Simulation summary

With DFT (PBEsol), we obtain for double perovskite NaBa$_2$ReO$_6$ a cell length a of 8.291 angstrom, a ρ$_{calc}$ of 6.757 g/cc, a mean nearest-neighbor separation of 2.136 angstrom and an avg. distance from Ba to its 12 NNs of 2.937 angstrom. Measurements on NaBa2ReO6 (Fm-3m) find a = 8.296 Å (cubic ordered perovskite).
Calculations on a Sn atom occupying a Sb lattice site in zinc-blende gallium antimonide (site fraction 1/16) with DFT (PBE) yield a cell length a of 6.220 angstrom, an average of the 4 shortest interatomic distances from the doping site of 2.658 angstrom and a relative change in mean atomic volume of -0.041 %.